* bare Co(0001), F atom (bonded to 3 Co of the surface) of adsorbed atomic F, coverage 1.19 per nm²: r2SCAN+rVV10 minimum adsorbate–substrate bond length d(F–Co) 2.02 angstrom, longest F–Co bond length to the surface 2.03 angstrom, height above the topmost non-hydrogen atom of the adsorbate-free surface 1.5 angstrom